| compound | symmetry | theory | result |
|---|---|---|---|
| perrierite-type Sr4Ti5Si4O22 | #12 | r2SCAN | one-dimensional r.m.s. amplitude of vibration of strontium atoms at 0 K 0.041 angstrom; one-dimensional r.m.s. amplitude of vibration of titanium atoms at 0 K 0.040 angstrom; one-dimensional r.m.s. amplitude of vibration of silicon atoms at 0 K 0.040 angstrom; one-dimensional r.m.s. amplitude of vibration of oxygen atoms at 0 K 0.056 angstrom |
| NaGdMgWO6 | P21 | r2SCAN | one-dimensional r.m.s. amplitude of vibration of sodium atoms at 0 K 0.067 angstrom; one-dimensional r.m.s. amplitude of vibration of gadolinium atoms at 0 K 0.031 angstrom; one-dimensional r.m.s. amplitude of vibration of magnesium atoms at 0 K 0.048 angstrom; one-dimensional r.m.s. amplitude of vibration of tungsten atoms at 0 K 0.026 angstrom; one-dimensional r.m.s. amplitude of vibration of oxygen atoms at 0 K 0.055 angstrom |
| Tb2Co(SO4)2(TeO3)2 | #2 | r2SCAN+U | one-dimensional r.m.s. amplitude of vibration of terbium atoms at 0 K 0.032 angstrom; one-dimensional r.m.s. amplitude of vibration of cobalt atoms at 0 K 0.041 angstrom; one-dimensional r.m.s. amplitude of vibration of tellurium atoms at 0 K 0.034 angstrom; one-dimensional r.m.s. amplitude of vibration of sulfur atoms at 0 K 0.042 angstrom; one-dimensional r.m.s. amplitude of vibration of oxygen atoms at 0 K 0.061 angstrom |
| magnesium zirconate | #148 | r2SCAN | one-dimensional r.m.s. amplitude of vibration of magnesium atoms at 0 K 0.051 angstrom; one-dimensional r.m.s. amplitude of vibration of zirconium atoms at 0 K 0.033 angstrom; one-dimensional r.m.s. amplitude of vibration of oxygen atoms at 0 K 0.054 angstrom |